HfMoGe4 (C2/m) by r²SCAN → frequency of the lowest Γ-point optical mode (negative values denote imaginary frequencies) 126.7 cm-1
NaLiTiF6 (P312) by mBEEF → E_form -3.45 eV per atom